With rSCAN, we obtain for FePbGe in Pbcm (remark: doubtful: it includes the strain energy of another functional's geometry) a formation energy of 0.25 eV/atom.